## trigonal ordered In0.5Sc0.25Al0.25N [P3m1]
vdW-DF-cx results
calculated direct band gap: 0.902 eV

## rhombohedral Hg2AsBr [R3m]
LDA results
elastic stiffness coefficient c33: 46.08 GPa
elastic stiffness coefficient c44: 1.03 GPa